LDA run on Mo2WSn6 in C222 finished: W–neighbour distance averaged over the 10 closest atoms = 2.927 Å